According to PBEsol, 4H-SrMnO3 (+0.8% uniaxial strain along [1-100]) (remark: not the ground state) has a magnetic moment of 0.60 μ_B/atom.